* Zn/Si co-substituted wurtzite AlN with cation-site fractions of 8.33% Zn and 8.33% Si, (0001) film, -3% epitaxial strain, one Al40Zn4Si4N48 SQS supercell: DFT (PBEsol) (remark: the same calculation in HSE06 missed its lab check) calculated band gap (counting any defect levels) 3.3 eV
* solid Ga(tBu-dad)I2, molecular solid, SG P21, 2 f.u./primitive cell: r²SCAN-D4//rev-vdW-DF2 (remark: the same calculation in rev-vdW-DF2 missed its lab check on differences between like compounds) static sublimation energy (no vibrations) 94.7 kJ/mol, sublimation enthalpy at 298 K (estimated as the static energy minus 2RT) 89.8 kJ/mol, D4 dispersion part of the static sublimation energy 60.4 kJ/mol
* F_O in amorphous In-Ga-Zn-O (In:Ga:Zn = 1:2:1), EF = E_CBM, μ referenced to ½F2 and ½O2: DFT (r2SCAN) (remark: a learned potential made the glass; not checked against measurements; some of its traps are shallow in r2SCAN, and may ionise in a larger cell) standard deviation over sites of the formation energy (charge -1) 0.33 eV
* alpha-quartz GeO2, oxygen vacancy (VO), charge +1, spin 1/2, about C1 symmetry, nucleus: O with 2 Ge at 1.74 to 1.77 Å, 1.77 Å from the atom with the most spin, the lower in isotropic coupling's size of 2 such: hybrid DFT (HSE06) (remark: this charge is never the stable one) isotropic ¹⁷O hyperfine coupling a -27.5 MHz, axial ¹⁷O hyperfine coupling b (A∥ = a + 2b) -22.2 MHz, quadrupole coupling eQVzz/h of ¹⁷O -6.79 MHz, field-gradient asymmetry η 0.87, net spin on the atom (in its Voronoi cell) 0.124 electrons, net s spin on the atom (in its PAW sphere) 0.004 electrons
* NiSi (MnP-type), (011) twin boundary, Si on Ni site, substituting on the most open Ni site, one antisite atom per 0.66 nm²: DFT (r2SCAN) (remark: not checked against measurements) segregation energy from a substitutional site in bulk NiSi (negative if bound) -0.37 eV
* TiO2 (rutile), (101) film at -1% biaxial strain, space group P21/c, the ideal rutile cell's axes: DFT (PBEsol) (remark: not checked against measurements) lattice constant a 4.570 Å, lattice constant b 4.547 Å, lattice constant c 2.946 Å, volume per formula unit 30.61 Å³, largest deviation of a cell angle from 90° 0.9 degrees
* Nb,N-codoped t-HfO2 (P42/nmc) with 3.12% Nb on the cation sublattice and 1.56% N on the anion sublattice, no applied stress, one SQS realization with cell contents Hf31NbO63N: r²SCAN+rVV10 density 10.464 g/cm³, effective polar phonon frequency 149 cm-1
* amorphous oxide with a metal composition of In:Ga:Zn = 4:1:1, In atom (bonded to 6 O at 2.12 to 2.44 Å), defect-free, melt-quenched sample 4: DFT (r2SCAN) (remark: such values missed their lab check, which had only other elements; a learned potential made the glass) quadrupole coupling C_Q of ¹¹⁵In 269 MHz, field-gradient asymmetry η 0.15
* H/Si(111) (1 ML, one H on each top Si), C atom (in C5H9O2; bonded to H and 2 C) of reacted acetylacetone (enol) (turned into C5H9O2 (with H from the slab, on Si)), at a coverage of 0.87/nm²: PBEsol ΔSCF on r²SCAN+rVV10 geometries (remark: other products may be lower) core-level C 1s binding energy (from the vacuum level of the adsorbate-free surface, calibrated to one measured line) 288.60 eV
* the reaction CoCp2* → Co(Cp)* + (Cp)* on Co(0001): rev-vdW-DF2 (remark: this method missed its lab check; it probably has a faster way to split; the saddle is mainly another motion than the bond's breaking) activation barrier from the adsorbed reactant 1.00 eV, energy of the transition state relative to the gas-phase reactant -0.41 eV
* wurtzite AlN alloyed with Sc at 33.3% of the cation sites, no applied stress, one SQS realization with cell contents Al32Sc16N48: hybrid DFT (HSE06) static permittivity perpendicular to c (at fixed strain) 9.22, static permittivity along c (at fixed strain) 12.78
* aqueous Si-N bond scission in Si(NH2)3-NH2 (a cluster representing silicon nitride) by H3PO4 in the presence of H3O⁺, associative reaction path, 1 M etchant as a preformed complex, 3 added explicit waters: PBE0-D3(BJ)/SMD//B3LYP-D4 (remark: this method missed its lab check; in ωB97M-V/SMD it lies below a neighboring minimum, so is no barrier from that side) Gibbs energy of the fourth transition state relative to the separated reactants (2 H transfers, 25 °C) -149.2 kJ/mol